Simulation summary

When Ga3AlIn2N6 (P31m) ([1-100] axis strained uniaxially by +3%) is calculated with r2SCAN meta-GGA, the unit-cell parameter a is 5.814 angstrom, the c-axis lattice parameter is 5.298 angstrom, the density is 6.010 g/cm^3, the average nearest-neighbor distance ⟨d_NN⟩ is 1.953 angstrom, the minimum first-shell distance around Ga is 1.940 angstrom and the maximum first-shell Ga–neighbour separation r_max is 2.021 angstrom.
We ran GFN1-xTB (tight binding) on Al2PAs (R3m) and found that its volume is 21.4 Å³/atom.